{"compound": "TiCoNiZn (100) surface", "space_group": "I-4m2", "system": "5.8 Å film", "method": "vdW-DF-C09", "E_vac − EF [eV]": 3.95}